crystal & space group & system & method & result & experiment \\
\hline
GaBAs$_{2}$ & R3m & -2.25% equibiaxial strain in (0001) & DFT (PBEsol) & θ$_{D}$^el 424.6 K & - \\
K$_{4}$HBr$_{3}$ & Pm-3m & - & DFT (PBEsol) & θ$_{D}$^el 189.9 K & - \\
Al$_{2}$PAs & R3m & - & DFT (PBEsol) & θ$_{D}$^el 442.4 K; directional harmonic mean hole mass ⟨1/m$_{h}$*⟩⁻¹ 0.305 m₀ & - \\
AlB2-type NbB2 & P6/mmm & at 2 GPa & DFT (PBEsol) & θ$_{D}$^el 893.3 K & NbB2 (P6/mmm) at ambient pressure: Debye temperature = 701 K \\
chalcopyrite lithium gallium ditelluride & I-42d & P = 1 GPa & DFT (PBEsol) & θ$_{D}$^el 174.8 K & - \\
stishovite (SiO2) & P42/mnm & - & DFT (PBEsol) & θ$_{D}$^el 1166 K & Debye temperature = 1217 K (stishovite, from elastic constants, from room-temperature mean sound velocity) \\
BeZn$_{2}$S$_{3}$ & P3m1 & - & DFT (PBEsol) & θ$_{D}$^el 419.7 K & - \\
BaMg$_{3}$S$_{4}$ & Pm-3m & - & DFT (PBEsol) & θ$_{D}$^el 403.9 K & - \\
TaRuRhCu & P4mm & - & DFT (PBEsol) & θ$_{D}$^el 377.5 K & - \\
L10 PdCd & - & - & DFT (r2SCAN) & θ$_{D}$^el 257.6 K & - \\
HgZn2S3 & P3m1 & - & DFT (PBEsol) & θ$_{D}$^el 259.0 K & - \\
ZrMoC2 & P-6m2 & - & DFT (PBEsol) & θ$_{D}$^el 643.5 K & - \\
Ni$_{3}$O$_{2}$ & R-3m & - & DFT (PBEsol) & θ$_{D}$^el 270.6 K & - \\
iridium(III) fluoride & R-3c & - & DFT (PBEsol) & θ$_{D}$^el 267.9 K & - \\
AlCu & R-3m & - & DFT (PBEsol) & θ$_{D}$^el 400.2 K & - \\
HgZn$_{2}$SSe$_{2}$ & I-4m2 & - & DFT (PBE) & θ$_{D}$^el 224.5 K & - \\
NiRhAl$_{2}$ & P4/mmm & - & DFT (PBEsol) & θ$_{D}$^el 496.3 K & - \\
SrCa$_{2}$NSb & P4/mmm & - & PET-OMAD-S (machine-learned potential) & θ$_{D}$^el 382.6 K & - \\
TaMoCAs & P3m1 & - & DFT (PBEsol) & θ$_{D}$^el 490.9 K & - \\
Pt$_{2}$TeS & Fmmm & - & DFT (PBEsol) & θ$_{D}$^el 156.2 K & - \\
orthorhombic calcium dichloride & Pnnm & - & DFT (PBE) & θ$_{D}$^el 257.9 K & - \\
WCo2Al & P4/mmm & - & DFT (r2SCAN) & θ$_{D}$^el 531.5 K & - \\
SnSi$_{3}$ & P3m1 & -2.4% equibiaxial strain in (0001) & DFT (PBEsol) & θ$_{D}$^el 379.5 K & - \\
SiGe & P-3m1 & +3% equibiaxial strain in (0001) & DFT (PBEsol) & θ$_{D}$^el 423.2 K & - \\